DFT results

r2SCAN predicts that a free-standing (111) slab, 0.67 nm thick, of Ir (Fm-3m) (3 atomic layers thick, top surface covered by an ordered nitrogen overlayer at 7.8 atoms nm⁻², T = 300 K, current ∥ [10-1], from atomic-sphere projections) (remark: the adsorbed layer is unstable against desorbing as molecules) has a relative contribution of adsorbed nitrogen to the ballistic conductance of 2.0 %, a fraction of the ballistic conductance carried by layer 1 from the top of 26.8 %, a fraction of the ballistic conductance carried by layer 2 from the top of 35.8 % and a fraction of the ballistic conductance carried by layer 3 from the top of 35.4 %.

r2SCAN gives a free-standing (111) slab, 3.02 nm thick, of W (Im-3m) (33 atomic layers thick, [10-1] transport at 300 K, states projected onto atom-centered spheres) a fraction of the ballistic conductance carried by layer 13 from the top of 2.8 %, a fraction of the ballistic conductance carried by layer 14 from the top of 3.0 %, a fraction of the ballistic conductance carried by layer 15 from the top of 3.0 %, a fraction of the ballistic conductance carried by layer 16 from the top of 3.1 % and a fraction of the ballistic conductance carried by layer 17 from the top of 3.1 %.

r2SCAN gives a free-standing 0.79 nm thick (101) film of Al3Ti (I4/mmm) (D022 structure, 9 atomic layers, both faces Al-terminated and cut 0.87 Å above the next Al layer, 300 K, current along [010], by projection on atomic spheres) a G$_{layer}$/G$_{total}$ (ballistic, layer 1 from the top, Al) of 3.8 %, a G$_{layer}$/G$_{total}$ (ballistic, layer 2 from the top, Al) of 1.7 %, a G$_{layer}$/G$_{total}$ (ballistic, layer 3 from the top, Ti) of 41.7 %, a G$_{layer}$/G$_{total}$ (ballistic, layer 4 from the top, Al) of 1.9 % and a G$_{layer}$/G$_{total}$ (ballistic, layer 5 from the top, Al) of 1.8 %.

r2SCAN gives a free-standing (100) slab, 1.24 nm thick, of CoSi$_2$ (cobalt silicide) (Fm-3m) (thickness 9 atomic layers, two Si-terminated surfaces, plus an ordered top-side N adlayer, areal density 7.1 at./nm², T = 300 K, I ∥ [011], resolved by atomic-sphere weights) a relative contribution of adsorbed nitrogen to the ballistic conductance of 1.2 %, a G$_{layer}$/G$_{total}$ (ballistic, layer 1 from the top, Si) of 2.7 %, a G$_{layer}$/G$_{total}$ (ballistic, layer 2 from the top, Co) of 8.9 %, a G$_{layer}$/G$_{total}$ (ballistic, layer 3 from the top, Si) of 3.3 %, a G$_{layer}$/G$_{total}$ (ballistic, layer 4 from the top, Co) of 14.6 % and a G$_{layer}$/G$_{total}$ (ballistic, layer 5 from the top, Si) of 4.8 %.

r2SCAN predicts that a free-standing (111) slab, 1.8 nm thick, of intermetallic RhAl (Pm-3m) (21 atomic layers, Al-terminated on both sides, T = 300 K, transport along [10-1], projected onto atomic spheres) has a G$_{layer}$/G$_{total}$ (ballistic, layer 1 from the top, Al) of 3.1 %, a G$_{layer}$/G$_{total}$ (ballistic, layer 2 from the top, Rh) of 12.8 %, a G$_{layer}$/G$_{total}$ (ballistic, layer 3 from the top, Al) of 1.5 %, a G$_{layer}$/G$_{total}$ (ballistic, layer 4 from the top, Rh) of 7.6 %, a G$_{layer}$/G$_{total}$ (ballistic, layer 5 from the top, Al) of 0.7 % and a G$_{layer}$/G$_{total}$ (ballistic, layer 6 from the top, Rh) of 8.0 %.

r2SCAN predicts that a free-standing (0001) slab, 4.1 nm thick, of Os (P6$_3$/mmc) (19 atomic layers thick, [11-20] transport at 300 K, states projected onto atom-centered spheres) (remark: a lower magnetic state may have been missed) has a fraction of the ballistic conductance carried by layer 7 from the top of 5.1 %, a fraction of the ballistic conductance carried by layer 8 from the top of 5.1 %, a fraction of the ballistic conductance carried by layer 9 from the top of 5.1 % and a fraction of the ballistic conductance carried by layer 10 from the top of 5.1 %.

r2SCAN gives an unsupported nanowire of diameter 1.52 nm with its axis along [100], made of Ta (Im-3m) (33 atoms/cell, 300 K, I ∥ wire axis, site-projected within atomic spheres) (remark: a slightly lower magnetic state may exist) a ballistic conductance fraction at undercoordinated sites of 62.0 %.

r2SCAN gives a free-standing (100) slab, 1.24 nm thick, of Au (Fm-3m) (6 atomic layers thick, [011] transport at 300 K, states projected onto atom-centered spheres) a fraction of the ballistic conductance carried by layer 1 from the top of 16.4 %, a fraction of the ballistic conductance carried by layer 2 from the top of 16.2 % and a fraction of the ballistic conductance carried by layer 3 from the top of 17.4 %.

r2SCAN predicts that a free-standing (112) slab, 0.65 nm thick, of TaP (tantalum phosphide) (I4$_1$md) (6-atomic-layer film with inequivalent surfaces, Ta termination on top, at 300 K, current parallel to [1-10], atomic-sphere projection) (remark: magnetic here, unlike the bulk, perhaps spuriously; functionals differ widely on its moments) has a G$_{layer}$/G$_{total}$ (ballistic, layer 1 from the top, Ta) of 43.2 %, a G$_{layer}$/G$_{total}$ (ballistic, layer 2 from the top, P) of 3.8 %, a G$_{layer}$/G$_{total}$ (ballistic, layer 3 from the top, Ta) of 18.9 %, a G$_{layer}$/G$_{total}$ (ballistic, layer 4 from the top, P) of 1.6 %, a G$_{layer}$/G$_{total}$ (ballistic, layer 5 from the top, Ta) of 29.8 % and a G$_{layer}$/G$_{total}$ (ballistic, layer 6 from the top, P) of 2.8 %.

r2SCAN predicts that a free-standing 3.01 nm thick (111) film of RuAl (Pm-3m) (35 atomic layers, both faces Al-terminated, 300 K, current along [10-1], by projection on atomic spheres) has a G$_{layer}$/G$_{total}$ (ballistic, layer 13 from the top, Al) of 0.2 %, a G$_{layer}$/G$_{total}$ (ballistic, layer 14 from the top, Ru) of 5.4 %, a G$_{layer}$/G$_{total}$ (ballistic, layer 15 from the top, Al) of 0.2 %, a G$_{layer}$/G$_{total}$ (ballistic, layer 16 from the top, Ru) of 5.9 %, a G$_{layer}$/G$_{total}$ (ballistic, layer 17 from the top, Al) of 0.2 % and a G$_{layer}$/G$_{total}$ (ballistic, layer 18 from the top, Ru) of 6.2 %.

r2SCAN predicts that a free-standing (010) slab, 0.62 nm thick, of TiSi$_2$ (titanium silicide) (Fddd) (with a the shortest axis and c the longest, 9 atomic layers, both faces Si-terminated and cut 0.72 Å above the next Ti layer, with 4.9 Cl atoms/nm² adsorbed in an ordered layer on the top face, 300 K, current along [100], by projection on atomic spheres) has a relative contribution of adsorbed chlorine to the ballistic conductance of 1.8 %, a G$_{layer}$/G$_{total}$ (ballistic, layer 1 from the top, Si) of 2.4 %, a G$_{layer}$/G$_{total}$ (ballistic, layer 2 from the top, Ti) of 25.7 %, a G$_{layer}$/G$_{total}$ (ballistic, layer 3 from the top, Si) of 2.8 %, a G$_{layer}$/G$_{total}$ (ballistic, layer 4 from the top, Si) of 1.7 % and a G$_{layer}$/G$_{total}$ (ballistic, layer 5 from the top, Ti) of 22.1 %.

PBEsol predicts that a free-standing (110) slab, 3.05 nm thick, of Pt (Fm-3m) (22 atomic layers thick, [1-10] transport at 300 K, states projected onto atom-centered spheres) has a fraction of the ballistic conductance carried by layer 1 from the top of 5.2 %, a fraction of the ballistic conductance carried by layer 2 from the top of 4.7 %, a fraction of the ballistic conductance carried by layer 3 from the top of 4.3 %, a fraction of the ballistic conductance carried by layer 4 from the top of 4.4 %, a fraction of the ballistic conductance carried by layer 5 from the top of 4.1 % and a fraction of the ballistic conductance carried by layer 6 from the top of 4.6 %.

r2SCAN predicts that a free-standing (100) slab, 0.66 nm thick, of CoSi (cobalt silicide) (P2$_1$3) (12-atomic-layer slab, both sides Co/Si-terminated and cleaved 0.87 Å above the next Co/Si plane, top side covered by an ordered H overlayer (5.2 atoms nm⁻²), at 300 K, current parallel to the more conductive in-plane <100> axis, atomic-sphere projection) (remark: magnetic here, unlike the bulk, perhaps spuriously) has a relative contribution of adsorbed hydrogen to the ballistic conductance of 0.4 %, a G$_{layer}$/G$_{total}$ (ballistic, layer 1 from the top, Co) of 8.6 %, a G$_{layer}$/G$_{total}$ (ballistic, layer 2 from the top, Si) of 1.4 %, a G$_{layer}$/G$_{total}$ (ballistic, layer 3 from the top, Si) of 1.8 %, a G$_{layer}$/G$_{total}$ (ballistic, layer 4 from the top, Co) of 15.8 % and a G$_{layer}$/G$_{total}$ (ballistic, layer 5 from the top, Co) of 11.5 %.

r2SCAN gives a free-standing (101) slab, 0.59 nm thick, of MoSi$_2$ (molybdenum silicide) (I4/mmm) (6 atomic layers, Si termination top and bottom, bulk-truncated d$_{12}$(Si–Mo) = 0.99 Å, 300 K, I ∥ [010], site-projected within atomic spheres) a G$_{layer}$/G$_{total}$ (ballistic, layer 1 from the top, Si) of 8.0 %, a G$_{layer}$/G$_{total}$ (ballistic, layer 2 from the top, Mo) of 38.5 % and a G$_{layer}$/G$_{total}$ (ballistic, layer 3 from the top, Si) of 3.5 %.

r2SCAN predicts that a free-standing (100) slab, 1.12 nm thick, of PtSi (platinum silicide) (Pnma) (16 atomic layers, Si termination top and bottom, bulk-truncated d$_{12}$(Si–Pt) = 0.96 Å, 300 K, I ∥ [010], site-projected within atomic spheres) has a G$_{layer}$/G$_{total}$ (ballistic, layer 1 from the top, Si) of 4.5 %, a G$_{layer}$/G$_{total}$ (ballistic, layer 2 from the top, Pt) of 11.4 %, a G$_{layer}$/G$_{total}$ (ballistic, layer 3 from the top, Pt) of 10.7 %, a G$_{layer}$/G$_{total}$ (ballistic, layer 4 from the top, Si) of 2.8 %, a G$_{layer}$/G$_{total}$ (ballistic, layer 5 from the top, Si) of 2.7 % and a G$_{layer}$/G$_{total}$ (ballistic, layer 6 from the top, Pt) of 8.9 %.

r2SCAN gives an unsupported nanowire of diameter 0.96 nm with its axis along [100], made of intermetallic IrAl (Pm-3m) (16 atoms per unit cell, composition Al$_8$Ir$_8$, T = 300 K, transport along the wire axis, projected onto atomic spheres) a ballistic conductance fraction at undercoordinated sites of 79.0 %.

r2SCAN predicts that a free-standing (111) slab, 0.46 nm thick, of Mo$_3$Si (molybdenum silicide) (Pm-3n) (7 atomic layers, Si-terminated on both sides, T = 300 K, transport along [10-1], projected onto atomic spheres) has a G$_{layer}$/G$_{total}$ (ballistic, layer 7 from the top, Si) of 1.0 %.

r2SCAN gives an unsupported nanowire of diameter 2.11 nm with its axis along [100], made of Al (Fm-3m) (88 atoms/cell, 300 K, I ∥ wire axis, site-projected within atomic spheres) (remark: the k-mesh may miscount a channel) a ballistic conductance fraction at undercoordinated sites of 44.0 %.

r2SCAN predicts that a free-standing (100) slab, 0.72 nm thick, of Cu (Fm-3m) (4 atomic layers thick, top surface covered by an ordered fluorine overlayer at 7.8 atoms nm⁻², T = 300 K, current ∥ [011], from atomic-sphere projections) has a relative contribution of adsorbed fluorine to the ballistic conductance of 2.8 %, a fraction of the ballistic conductance carried by layer 1 from the top of 25.1 %, a fraction of the ballistic conductance carried by layer 2 from the top of 22.5 %, a fraction of the ballistic conductance carried by layer 3 from the top of 25.3 % and a fraction of the ballistic conductance carried by layer 4 from the top of 24.3 %.

r2SCAN predicts that a free-standing (111) slab, 4.98 nm thick, of Ag (Fm-3m) (21 atomic layers thick, [10-1] transport at 300 K, states projected onto atom-centered spheres) has a fraction of the ballistic conductance carried by layer 7 from the top of 4.8 %, a fraction of the ballistic conductance carried by layer 8 from the top of 4.8 %, a fraction of the ballistic conductance carried by layer 9 from the top of 4.8 %, a fraction of the ballistic conductance carried by layer 10 from the top of 4.8 % and a fraction of the ballistic conductance carried by layer 11 from the top of 4.8 %.

r2SCAN predicts that an unsupported nanowire of diameter 0.86 nm with its axis along [10-10], made of Ru (P6$_3$/mmc) (20 atoms/cell, 300 K, I ∥ wire axis, site-projected within atomic spheres) (remark: magnetic here, unlike the bulk, perhaps spuriously; functionals differ widely on its moments; a lower magnetic state may have been missed) has a ballistic conductance fraction at undercoordinated sites of 84.0 %.

r2SCAN gives a free-standing (100) slab, 3.06 nm thick, of intermetallic Al$_3$Sc (Pm-3m) (15 atomic layers, Al-terminated on both sides, T = 300 K, transport along [010], projected onto atomic spheres) a G$_{layer}$/G$_{total}$ (ballistic, layer 1 from the top, Al) of 4.0 %, a ballistic conductance projected onto layer 2 from the top (Al + Sc), normalized to the total of 10.3 %, a G$_{layer}$/G$_{total}$ (ballistic, layer 3 from the top, Al) of 2.6 %, a ballistic conductance projected onto layer 4 from the top (Al + Sc), normalized to the total of 10.1 %, a G$_{layer}$/G$_{total}$ (ballistic, layer 5 from the top, Al) of 3.1 % and a ballistic conductance projected onto layer 6 from the top (Al + Sc), normalized to the total of 11.2 %.

r2SCAN predicts that a free-standing (001) slab, 1.18 nm thick, of NbAs (niobium arsenide) (I4$_1$md) (asymmetric slab of 8 atomic layers, Nb-terminated top surface with an ordered N adlayer at 8.3 atoms/nm², T = 300 K, transport along the lower-conductance in-plane <100> direction, projected onto atomic spheres) has a relative contribution of adsorbed nitrogen to the ballistic conductance of 8.5 %, a G$_{layer}$/G$_{total}$ (ballistic, layer 1 from the top, Nb) of 14.9 %, a G$_{layer}$/G$_{total}$ (ballistic, layer 2 from the top, As) of 6.6 %, a G$_{layer}$/G$_{total}$ (ballistic, layer 3 from the top, Nb) of 21.7 %, a G$_{layer}$/G$_{total}$ (ballistic, layer 4 from the top, As) of 2.9 % and a G$_{layer}$/G$_{total}$ (ballistic, layer 5 from the top, Nb) of 16.4 %.

PBEsol predicts that a free-standing (110) slab, 1.2 nm thick, of intermetallic CoAl (Pm-3m) (6 atomic layers thick, top surface covered by an ordered fluorine overlayer at 8.9 atoms nm⁻², T = 300 K, current ∥ [001], from atomic-sphere projections) has a relative contribution of adsorbed fluorine to the ballistic conductance of 0.9 %, a ballistic conductance projected onto layer 1 from the top (Al + Co), normalized to the total of 20.4 %, a ballistic conductance projected onto layer 2 from the top (Al + Co), normalized to the total of 16.1 %, a ballistic conductance projected onto layer 3 from the top (Al + Co), normalized to the total of 10.1 %, a ballistic conductance projected onto layer 4 from the top (Al + Co), normalized to the total of 10.2 % and a ballistic conductance projected onto layer 5 from the top (Al + Co), normalized to the total of 14.2 %.